Simulation summary

PBEsol (partly with r2SCAN force constants) + T-matrix and Boltzmann transport gives a Sn atom occupying a C lattice site (Sn_C) in 3C-SiC (300 K, defect conc. 1E20/cm3, q = +2, 2 unpaired e⁻, relaxation-time approx., excl. free-carrier scattering) (remark: the same calculation in r2SCAN missed its lab check on dopants that give free carriers; the defect's scattering is probably a little low; leaves out scattering by the defect's spin or reorientation; may not be converged in the phonon mesh; rough, as its electronic state depends on the k-points) a phonon frequency f_50 at 50% of the accumulated κ_ph of 2.0 THz and a mean free path below which phonons carry 50% of the heat of 670 nm.
B3LYP-D4/C-PCM predicts that the second transition state in the aqueous oxidation of the Si-Si bond of SiH-Si at a corner of a ten-atom cage cut from silicon and capped with H, as on a (111) face (a cluster model of silicon) by H2O2 with NH3 (3 further explicit waters, etchant at 1 mol/L, its parts already together, multistep oxidation; at this point: Si-O forms, Si-Si breaks and O-O breaks) has a length of the Si–Si bond to the leaving group of 2.518 angstrom, an abs(ν_imag) of 292 cm⁻¹, a d(Si–O) of the forming bond of 2.611 angstrom and an angle between the forming bond and the leaving-group bond of 40 deg.
PBEsol ΔSCF on r2SCAN+rVV10 geometries gives a C atom (bonded to 4 Cl) of intact adsorbed CCl4 on clean Cu(111) surface (at a coverage of 1.14/nm²) (remark: not checked against measurements; at best metastable, as a reacted form is lower) a C 1s BE shift from C with 4 bonded Cl neighbors in CCl4 vapor (WF of the adsorbate-free surface added) of -3.14 eV.
r2SCAN+rVV10 predicts that a single Y adatom on Ru(0001) (remark: this method missed its lab check on barriers; the program warned about an electronic state) has an E_a for hopping along the fast-diffusion direction of 0.199 eV.
r2SCAN+rVV10 predicts that one Cl2 molecule in amorphous SiO2 with one OH group per six Si atoms (Si36O75H6 model) (static geometry at the minimum-energy site of one simulation cell, centre 2.95 Å from the closest atom of the guest-free glass, closest contact Cl···O = 2.91 Å) (remark: the glass is a bond-switching model) has a highest harmonic frequency of the guest (host atoms fixed) of 550 cm⁻¹, an ω_harm of the guest (2nd highest mode, fixed host) of 160 cm⁻¹, a 3rd highest harmonic frequency of the guest (host atoms fixed) of 130 cm⁻¹, a 4th highest harmonic frequency of the guest (host atoms fixed) of 90 cm⁻¹, a 5th highest harmonic frequency of the guest (host atoms fixed) of 80 cm⁻¹ and a 6th highest harmonic frequency of the guest (host atoms fixed) of 60 cm⁻¹.
HSE06 (partly with r2SCAN force constants) + T-matrix and Boltzmann transport gives H on P's site in zinc-blende BP (F-43m) (charge -1, 1 unpaired electron, H relaxed off the site, no free-carrier scattering, 1e20 defects/cm³) (remark: the same calculation in r2SCAN missed its lab check on dopants that give free carriers; leaves out scattering by the defect's spin or reorientation; from a small supercell, whose images affect the defect strongly) a phonon thermal conductivity k_ph at 300 K for a Casimir length of 20 nm of 25.3 W/mK, a phonon thermal conductivity k_ph at 300 K for a Casimir length of 100 nm of 52.1 W/mK and a phonon thermal conductivity k_ph at 300 K for a Casimir length of 1000 nm of 90.3 W/mK.
r2SCAN on HSE06 geometries predicts that the Si-Ti pair (Si_Zr–Ti_Zr) in m-ZrO2 (charge state -1, total spin 1/2, approximate point group C1) has a total spin population on the O atoms of 0.08 electrons, a total spin population on the Si atoms of 0.00 electrons, a total spin population on the Ti atoms of 0.87 electrons and a total spin population on the Zr atoms of 0.04 electrons.
r2SCAN molecular dynamics gives one impact of a neutral 25 eV Ar atom on α-cristobalite SiO2 (101) with 4.9 Q3 silanols/nm², after 2.5 HF/nm² was added (θ = 0°, impact point 0.1 Å from the uppermost Si atom, impact parameter 0.65 Å to an F at +0.4 Å and 0.10 Å to an Si at −1.1 Å relative to the top, T_s = 0 K, depth positive below the highest host atom, negative above) (remark: the total energy wasn't well conserved; one trajectory, not a mean) a potential energy change ΔV at 64.2 fs along the trajectory of 14.00 eV, a potential energy change ΔV at 104.7 fs along the trajectory of 13.36 eV, a potential energy change ΔV at 148.2 fs along the trajectory of 12.93 eV, a potential energy change ΔV at 193.2 fs along the trajectory of 10.51 eV, a potential energy change ΔV at 238.2 fs along the trajectory of 10.26 eV and a potential energy change ΔV at 278.7 fs along the trajectory of 9.12 eV.
hybrid DFT (HSE06) predicts that V_O defect in the interface region of SiO2 on Si(110) (d = 2.6 Å into a-SiO2 from interface 2, 2 Si nearest neighbors, E_F − E_V(Si) = 0, O2-molecule chemical potential) (remark: one site in one model; the carrier is trapped on other atoms nearby; its rebonding leaves an atom further out short of a bond; not checked against measurements) has a formation energy, charge state +1 of 6.09 eV.
RPBE//rev-vdW-DF2 gives the conversion of surface-bound CH3CH(CH3)OH to surface-bound CH3C(CH3)OH and one H adatom on Ir(111) with acac preadsorbed at an areal density of 3.1 nm⁻² (1.61 nm² cell, acac: acetylacetonate) (remark: the layer has a lower arrangement that the search missed; the layer rearranges into a higher form than its reference, and a lower one may exist; the search may have missed a lower arrangement of the layer; a lower path, on which other bonds change too, may exist; the barrier may be too low, as DFT didn't follow the whole path; the reactant is unbound in this method, so this means little) a barrier height from the adsorbed reactant to the transition state of 1.85 eV.
ωB97M-V//ωB97X-D3(BJ) gives the gas-phase dissociation Hf(NMe2)3(SMe)⁻ → Hf(NMe2)3⁻ + SMe (remark: not checked against measurements; the ion is at best metastable) an energy of dissociation at 0 K of 3.64 eV.
detailed balance with unit sticking on r2SCAN+rVV10//rev-vdW-DF2 predicts that the C(CHCHO)CHCHCHCH ring adsorbed on Rh(100) (remark: the same calculation in rev-vdW-DF2 missed its lab check on binding energies) has a log10 k_des(200 °C) in s⁻¹ of -39.6, a log10 k_des(300 °C) in s⁻¹ of -29.2 and a log10 k_des(400 °C) in s⁻¹ of -22.0.
HISS gives the Ga_Al centre near the interface of Al2O3-capped GaN(0001) (4.8 Å deep in a-Al2O3 on Ga-face GaN (0001), interface 1, 4 O neighbours) (remark: one site in one model; one charge is only metastable; the glass itself may hold the carrier; the same calculation in HSE06 missed its lab check) a thermodynamic charge-state transition energy (0/-1) from the valence band top of GaN of 4.41 eV.
HISS gives the Ga-Zn pair (Ga_Zn–Zn_Ga) in monoclinic InGaZnO4 (P2/m) (cation-ordered cell, M = 1 μB at charge +1, M = 0 μB at charge 0, metastable structure in charge state +1) (remark: from an extrapolated curve; such values missed their lab check) an E(q = +1, R_eq of q = 0) − E(q = +1, R_eq of q = +1) of 1.08 eV and an electron–phonon coupling strength (Huang–Rhys factor) in charge state +1, from the geometry of charge state 0 of 35.
ωB97X-D3(BJ) gives gaseous Mn(CF3)(CO)4⁻ (doublet, anion of: tetracarbonyl(trifluoromethyl)manganese) a net atomic charge of manganese in the Hirshfeld scheme of -0.10 e, a Hirshfeld charge of the trifluoromethyl group of -0.39 e, a least positive Hirshfeld partial charge among the CO ligands of -0.16 e, a most positive Hirshfeld charge on a single CO ligand of -0.10 e, a Hirshfeld ρ_s(Mn) of 0.65 and a Hirshfeld ρ_spin(CF3) of 0.03.
PBEsol on r2SCAN geometries predicts that a Cr atom occupying an Al lattice site (Cr_Al) in cubic AuAl2 (Fm-3m) (rich limits from the elemental reference phases or the onset of spontaneous vacancy formation, neglecting secondary compound phases) (remark: not checked against measurements) has a Cr impurity formation energy in the Au-rich limit, referenced to bulk Cr of 1.21 eV and a Cr impurity formation energy in the Al-rich limit, referenced to bulk Cr of 1.89 eV.
DFT (r2SCAN) gives Mg at the coincidence interface of Cu(111) with Al-terminated wurtzite AlN(0001) (one solute atom per 0.72 nm², matched at 13:9 surface cells, rotated by 13.9°, AlN strained by -2.2% and -2.2%) (remark: not checked against measurements; an idealized interface, with no sites tried inside the AlN) a segregation energy at the preferred site with respect to the substitutional position in bulk Cu (negative = exothermic) of -0.11 eV.
HSE06 on r2SCAN geometries predicts that an O atom (of a hydroxyl; neighbours Ga at 1.92 Å (which has 4 O), In at 2.14 Å (5 O); H at 1.007 Å; 1.01 Å from the defect) at interstitial H (charge -1; as a hydroxyl; nearest metals Ga at 2.3 Å, Ga at 2.5 Å, In at 2.5 Å, In at 3.2 Å and In at 3.2 Å) in amorphous InGaO_x (In/Ga = 1/1) (remark: such values missed their lab check; a learned potential made the glass; metals trap two of the electrons, and in HSE06 such forms are almost never as stable as charge +1; includes a lasting rearrangement of the glass) has a nuclear quadrupole coupling constant C_Q of ¹⁷O of 5.58 MHz and an EFG asymmetry parameter η of 0.69.
RPBE at r2SCAN's lattice gives the Al-N pair (Al_Hf–N_O) in orthorhombic HfO2 (Pca21) (q = +3, 3-coordinate O site, point group C1) an average distance between the defect N atom and 2 neighboring O atoms of 1.360 angstrom and an average distance between the defect Al atom and 3 neighboring O atoms of 1.829 angstrom.
DFT (PBEsol) predicts that polar orthorhombic (Pca21) HfO2 with Y on 12.5% of the cation sites and compensating vacancies on 3.12% of the O sites ((001) film, equibiaxial strain +2%, one SQS realization, cell contents Hf28Y4O62) (remark: not checked against measurements) has a ⟨ε^S⟩, static relative permittivity of 25.2, a low-frequency dielectric constant along the growth direction at constant strain of 27.0, a mean high-frequency relative permittivity of 4.96, a static relative permittivity ε_r along the long axis a at constant strain of 21.4, an ε_b at fixed strain (static) of 27.2 and a low-frequency dielectric constant along [001], the polar axis, at constant strain of 27.0.
binary-encounter-Bethe (BEB) theory on G0W0 levels//ωB97X-D3(BJ) gives gaseous tBuI (name: tert-butyl iodide) (remark: not checked against measurements) an ionization rate constant K_iz for Maxwellian electrons at T_e = 2 eV of 6.7e-16 m³/s, an ionization rate constant K_iz for Maxwellian electrons at T_e = 3 eV of 4.8e-15 m³/s, an ionization rate constant K_iz for Maxwellian electrons at T_e = 5 eV of 2.8e-14 m³/s and an ionization rate constant K_iz for Maxwellian electrons at T_e = 10 eV of 1.3e-13 m³/s.
PBE0-D3(BJ)/SMD//B3LYP-D4 gives the aqueous oxidation of the Si-C bond of Si(OH)F2-CH2SiH3 (a cluster model of SiC or SiCO) by H2O2 with F⁻ (3 further explicit waters, etchant at 1 mol/L, its parts already together, multistep oxidation) (remark: this method missed its lab check) a Gibbs free energy barrier at 25 °C (largest rise from the reactants or any preceding minimum) of 117.1 kJ mol⁻¹ and a log10 of the Eyring rate constant per bond (s⁻¹) at 25 °C and 1 M preassociated etchant of -7.7.
r2SCAN+rVV10 gives Fe_B defect in a freestanding h-BN monolayer (remark: such values missed their lab check) a trap level E_t − E_v (0/+) of -0.22 eV, a CTL (+1/0) w.r.t. vacuum of -6.26 eV, a trap level E_t − E_v (−/0) of 3.33 eV and a CTL (0/-1) w.r.t. vacuum of -2.71 eV.
hybrid DFT (HSE06) predicts that interstitial Co in α-Al2O3 (R-3c) (charge +2, spin 3/2, about Ci symmetry, nucleus: Al with 6 O at 1.83 to 2.03 Å, 3.7 Å from the atom with the most spin, mean of 2 alike) (remark: the isotropic part lacks core polarization) has a ²⁷Al principal hyperfine constant A_ii (smallest in magnitude) of 0.54 MHz, an intermediate-magnitude principal value of the ²⁷Al hyperfine tensor of 0.64 MHz and a largest-magnitude principal value of the ²⁷Al hyperfine tensor of 2.02 MHz.